DFT results

formula & case & method & remark & result \\
\hline
In/Nb-substituted CaTiO3 in the perovskite structure (1 Ti-site In and 1 Ti-site Nb per 8 f.u.) & lowest-energy configuration found, zero stress, space group P1, pseudocubic axes with a ≤ b ≤ c & GGA-PBEsol & not checked against measurements & a-axis length 3.831 Å; unit cell parameter b 3.853 Å; unit cell parameter c 3.862 Å; unit-cell volume per formula unit (V/Z) 56.98 Å3; mean bridging-anion bond angle between neighbouring octahedra 151.2 °; max(abs(α − 90°), abs(β − 90°), abs(γ − 90°)) 1.4 ° \\
planar-constrained hexagonal h-GaN with 16.7% of the cations replaced by Zn and 16.7% by Zr & Ga32Zn8Zr8N48 SQS supercell, one configuration, coherent with wurtzite (0001) at 0% biaxial strain & GGA-PBEsol & not checked against measurements & cell length a 3.268 Å; c lattice parameter 5.015 Å \\